When the reaction C8H20NSi* → CH2* + C7H18NSi* at a full inhibitor layer of butyl(dimethylamino)dimethylsilane (bound by SiMe2(nBu)(NMe2) → SiC8H20N* + ½ H2; 1.3 per nm²) on Cu(111) (clean surface) (cell footprint 1.48 nm²) is calculated with RPBE//r2SCAN+rVV10 (remark: r2SCAN+rVV10 missed its lab check on layers' densities and losses; other bonds change too; the products may lie far above their lowest places), the reaction energy (to the adsorbed products) is 1.20 eV.

When the reaction Hf(NMe2)4 → Hf(NMe2)3* + NMe2* (Hf(NMe2)4 = tetrakis(dimethylamido)hafnium) at a full inhibitor layer of (dimethylamino)trimethylsilane (bound by SiMe3(NMe2) + H* → SiC3H9* + C2H7N; 3.1 per nm²), less one molecule per cell, on hydroxylated m-HfO$_{2}$($\bar{1}$11) (2.3 terminal OH/nm², 2.3 bridging OH/nm²) (cell footprint 1.31 nm²) is calculated with rev-vdW-DF2//r2SCAN+rVV10 (remark: not checked against measurements; other bonds change too; the reference layer relaxed to a lower form), the reaction energy (from the separated reactants to the adsorbed products) is -0.03 eV.

We ran transition-state theory on rev-vdW-DF2//r2SCAN+rVV10 on the reaction [C8H18O3P]* + MoCl5 → Cl* + [C8H18O3P]MoCl4* at a full inhibitor layer of octylphosphonic acid (bound by OctPO3H2 → PC8H18O3* + ½ H2; 5.4 per nm²), less one molecule per cell, on bare W(110) (1.48 nm² cell, gas at 10 Pa) (remark: not checked against measurements; from a constrained structure, not a true saddle; the adsorbed precursor is ionized, so this holds only at about one per cell; the product can fall back, so it assumes a further step that takes 1 s; the reference layer relaxed to a lower form; with estimated vibrations) and found that its log10 of the net rate per site in s⁻¹, ignoring competing reactions (250 °C) is 0.4, its log10 of the net rate per site in s⁻¹, ignoring competing reactions (400 °C) is -2.8 and its log10 of the net rate per site in s⁻¹, ignoring competing reactions (550 °C) is -4.8.

We ran optB88-vdW//r2SCAN+rVV10 on the reaction O-[C3H9Si]* + Cu(hfac)2 → O-Cu(hfac)* + [C3H9Si]hfac (Cu(hfac)2 = bis(hexafluoroacetylacetonato)copper) at a full inhibitor layer of (dimethylamino)trimethylsilane (bound by SiMe3(NMe2) + H* → SiC3H9* + C2H7N; 0.7 per nm²) on methylated a-SiO$_{2}$ (SiOCH model) with 2.8 Si-CH$_{3}$ and 1.4 OH per nm² (cell footprint 1.45 nm²) (remark: not checked against measurements; an unconfirmed saddle; one patch of a glass that a learned potential made; the slab may have a lower form) and found that its transition-state energy (relative to the separated reactants) is 0.72 eV.

We ran transition-state theory on optB88-vdW//r2SCAN+rVV10 on the reaction HfCp2Cl2 → Hf(C5H5)2Cl* + Cl* (HfCp2Cl2 = dichlorobis(cyclopentadienyl)hafnium) at a full inhibitor layer of acetylacetone (enol) (bound by Hacac → C5H7O2* + ½ H2; 2.5 per nm²) on Ru(0001) (clean surface) (1.57 nm² slab cell, gas phase at 10 Pa) (remark: not checked against measurements; from a constrained structure, not a true saddle; the inhibitors move aside, over an unknown barrier; the top may be a constrained point on the way into the layer; with estimated vibrations) and found that its log10 of the rate constant of the reaction from the adsorbed state in s⁻¹ (250 °C) is 3.7.

When MoO2Cl2 adsorbed on a full inhibitor layer of butylamine (bound by BuNH2 → C4H10N* + ½ H2; 5.6 per nm²), less one molecule per cell, on bare TiN(100) (1.78 nm² cell) is calculated with transition-state theory on rev-vdW-DF2//r2SCAN+rVV10 (remark: not checked against measurements; with estimated vibrations), the Arrhenius activation energy of molecular desorption (400 °C) is 4.15 eV, the log10 of the rate constant of molecular desorption in s⁻¹ (250 °C) is -20.9, the log10 of the rate constant of molecular desorption in s⁻¹ (400 °C) is -12.0 and the log10 of the rate constant of molecular desorption in s⁻¹ (550 °C) is -6.3.